Calculated properties

Calculations on interstitial O (O_i) in Ti3W (P21/m, No. 11) with r²SCAN yield a binding energy of one added O atom of 6.27 eV, a volume that one added O atom takes up of 3.8 Å³ and a change of the cell's net moment with one O atom added of 0.40 μB.

Calculations on interstitial O (O_i) in Nb3Sb (Pm-3n, No. 223) with r²SCAN (remark: in a cell of 16 atoms) yield a binding energy of one added O atom of 2.32 eV and a volume that one added O atom takes up of 10.9 Å³.